| crystal | space group | case | theory | remark | defect relaxation volume in charge state +1 at E$_{F}$ = E$_{VBM}$ [Å^3] | V$_{rel}$ (q = +1, E$_{F}$ = CBM) [Å^3] | dE_f/dε_∥ ((001) biaxial strain, tension positive, charge state +1, E$_{F}$ = E$_{VBM}$) [meV/%] | minimum ∂E$_{form}$/∂ε over orientations, uniaxial tension along [100] with lateral relaxation, charge state +1, Fermi level at E$_{v}$ [meV/%] | maximum strain derivative of the defect formation energy over orientations, uniaxial tension along [100], charge state +1, Fermi level at the VBM [meV/%] |
|---|---|---|---|---|---|---|---|---|---|
| wurtzite GaN | P63mc | B on Ga's site next to Sc on Ga's site, in its lowest form at each charge | DFT-HSE06 | not checked against measurements | -0.5 | 5.6 | -72 | -62 | 50 |